We ran PBE on rock-salt SiC (space group No. 225) and found that its energy of formation is 0.51 eV/atom. When SiC (β, cubic, F-43m) is measured, the formation enthalpy is -65.3 kJ/mol (298 K).
We ran PBE on TiGeO4 (space group No. 115) and found that its energy of formation is -2.16 eV/atom.
When Sr3HfTi2O9 (space group No. 123) is calculated with PBEsol (remark: doubtful: it includes the strain energy of another functional's geometry), the energy of formation is -3.26 eV/atom.
We ran PBEsol+D3 on AlInN2 (space group Pm) (Pm order with 44% unlike pairs) (remark: doubtful: it includes the strain energy of another functional's geometry) and found that its energy of formation is -0.70 eV/atom.